DFT results

## intermediate 1 for H$_{3}$PO$_{4}$-assisted Si-N hydrolysis of Si(NH$_{2}$)$_{3}$-NH$_{2}$ (Si3N4 cluster model) in water, 3 further explicit waters, etchant at 1 mol/L, associative path; at this point: adduct
ωB97M-V/SMD//B3LYP-D4 results
Wiberg index of the Si–O bond just formed: 0.38

## first transition state in the aqueous cleavage of the Si-O bond of Si(OH)2-O in the ring Si(OH)2O(SiH2O)3 (a cluster model of SiO2) by HF with H3PO4, 3 further explicit waters, etchant at 1 mol/L, its parts already together, associative path; at this point: Si-F forms and H transfer
ωB97M-V/SMD//B3LYP-D4 results
Si-O WBO (bond to leaving group): 0.69
IAO net charge q(Si) of the central atom: 1.91 e
leaving O atom charge (IAO): -1.01 e
Si-F WBO (bond being formed): 0.21

## the second transition state in the aqueous cleavage of the Si-O bond of Si(OH)3-OAs(OH)2 (a cluster model of arsenic-doped oxide) by two HF, 3 further explicit waters, etchant at 1 mol/L, its parts already together, associative path; at this point: 2 H transfers
ωB97M-V/SMD//B3LYP-D4 results
Si-O WBO (bond to leaving group): 0.49
IAO net charge q(Si) of the central atom: 1.90 e
leaving O atom charge (IAO): -0.88 e

## first transition state in the aqueous cleavage of the Si-O bond of Si(CH2OH)(OH)2-OSiH3 (a cluster model of a low-k film or a silane's monolayer) by HF2⁻, 3 further explicit waters, etchant at 1 mol/L, associative path; at this point: Si-F forms
ωB97M-V/SMD//B3LYP-D4 results
Si-O WBO (bond to leaving group): 0.63
IAO net charge q(Si) of the central atom: 1.79 e
leaving O atom charge (IAO): -1.03 e
Si-F WBO (bond being formed): 0.23